{"compound": "2H-MoS₂:As (P63/mmc, [As] = 7.7×10²⁰ cm⁻³, 2.08% of S sites)", "system": "bulk layered crystal, periodic array of neutral dopants, at the undoped r2SCAN+rVV10 lattice, no spin-orbit coupling", "method": "TASK on r2SCAN+rVV10 geometries", "remark": "the same calculation in HSE06 missed its lab check", "optical effective mass (undoped host with as many holes in jellium) [m_e]": 0.824, "unscreened plasma energy (undoped host with as many holes in jellium) [eV]": 1.13}
{"compound": "wurtzite AlN with Lu on 33.3% of the cation sites", "system": "(0001) film at +2% biaxial strain, one quasi-random Al32Lu16N48 cell, uniform polarization reversal through the layered hexagonal structure", "method": "r2SCAN+rVV10", "volume per cation site (at the transition state) [Å³]": 22.63, "c/a ratio (at the transition state)": 1.356, "calculated band gap (at the transition state) [eV]": 1.77}
{"compound": "InGaZnO₄ (amorphous, low density, 5.24 g/cm³)", "system": "Ga atom (bonded to 4 O at 1.78 to 1.92 Å), defect-free, quenched sample 4", "method": "HSE06 on r2SCAN geometries", "remark": "such values missed their lab check; a learned potential made the glass", "quadrupole coupling C_Q of ⁷¹Ga [MHz]": -27.8}
{"compound": "beta-trisilicon tetranitride", "system": "antimony on the nitrogen site, on the N site with 3 Si neighbours at a mean 1.74 Å, net spin 0 μB at charge -2 and 1 μB at charge -3", "method": "HSE06 + one-dimensional multiphonon theory", "remark": "it has rearranged away from the named sites; one charge is never the lowest (negative U); the repulsion is overstated; depends on where the coupling is taken; such values missed their lab check badly, and real capture can be far faster", "direct multiphonon capture cross-section at 300 K (electron capture at charge -2) [cm²]": 7.6e-20, "direct multiphonon capture cross-section at 150 K (electron capture at charge -2) [cm²]": 1.9e-21, "direct multiphonon capture cross-section at 450 K (electron capture at charge -2) [cm²]": 4.2e-19, "direct multiphonon capture coefficient at 300 K (electron capture at charge -2) [cm³/s]": 1e-12, "activation energy of the capture cross-section near 300 K (electron capture at charge -2) [eV]": 0.12}
{"compound": "SiCl3 adsorbed on Si-terminated hexagonal MoSi2(10-11)", "method": "optB88-vdW//rev-vdW-DF2", "remark": "the same calculation in rev-vdW-DF2 missed its lab check", "formation energy (against HCl(g), SiH4(g) and H2(g)) [eV]": -3.21}
{"compound": "reaction MoCl₄(OH)(g) + e⁻ → MoCl₃(OH)(g) + Cl⁻(g)", "method": "PBE0-D3(BJ)//ωB97X-D3(BJ)", "remark": "not checked against measurements", "thermochemical threshold energy at 0 K [eV]": -1.29}
{"compound": "amorphous In-Ga-Zn oxide (In:Ga:Zn = 1:4:1)", "system": "Ga atom (neighbours O at 1.93, 1.97, 1.98, 2.02 and 2.34 Å; H at 1.62 Å; nearest metal Ga at 2.83 Å; 1.62 Å from the defect) at interstitial H (charge -1; as H on metal; nearest metals Ga at 1.6 Å, Ga at 2.2 Å, Ga at 3.2 Å, Ga at 3.3 Å and In at 3.4 Å)", "method": "r²SCAN", "remark": "such values missed their lab check; a learned potential made the glass; usually not the lowest form at this charge; includes a lasting rearrangement of the glass; the sign means little, as η is near 1", "quadrupole coupling C_Q of ⁷¹Ga [MHz]": 23.5, "field-gradient asymmetry η": 0.94}
{"compound": "organosilica glass (SiCOH) with Si:CH3 = 3:2 (model composition Si₂₇C₁₈O₄₅H₅₄)", "system": "reaction Si-O + H2 → Si-H + H-O of one molecule with one Si-O bond, at one 1.64 Å bond picked as typical, with the attacked Si bonded to 3 O and 1 C, and the leaving O to 2 Si at an angle of 138° to the bond", "method": "r2SCAN+rVV10", "remark": "the glass is a bond-switching model", "calculated gap of the cell at Γ (before the molecule comes) [eV]": 6.23, "calculated gap of the cell at Γ (with the molecule beside it, before it reacts) [eV]": 6.28, "calculated gap of the cell at Γ (at the transition state) [eV]": 5.08, "calculated gap of the cell at Γ (in the product) [eV]": 6.28}
{"compound": "diffusion of the Si vacancy along the coincidence interface of B20 CoSi(001) with Ti-terminated TiN(111)", "system": "matched at 6:15 surface cells, rotated by 0°, TiN strained by 1.5% and -2.4%", "method": "PBEsol", "remark": "the same calculation in r2SCAN missed its lab check; an idealized interface; not relaxed in its magnetic state; the interface was relaxed in a higher electronic state", "segregation energy from the same defect in bulk CoSi (negative if bound) [eV]": -1.05}
{"compound": "tungsten silicide", "space_group": "#139", "system": "platinum on the tungsten site", "method": "r²SCAN", "relaxation volume (225-site supercell) [Å³]": 2.6, "distance from the defect atom to the nearest Si atom [Å]": 2.65, "Bader charge of the Pt defect atom [e]": -1.15}
{"compound": "reaction Si2Cl6* → 2 SiCl3* on Si-terminated C49-TiSi2(021) (axes a < c < b)", "method": "r2SCAN+rVV10//rev-vdW-DF2", "remark": "not checked against measurements", "reaction energy (each species adsorbed separately) [eV]": -1.37}
{"compound": "polar orthorhombic (Pca21) HfO2 with Nb on 3.12% of the cation sites and N on 1.56% of the anion sites", "system": "stress-free, one quasi-random Hf31NbO63N cell, uniform polarization reversal through the tetragonal structure", "method": "HSE06 on r2SCAN+rVV10 geometries", "calculated band gap (at the transition state) [eV]": 4.90}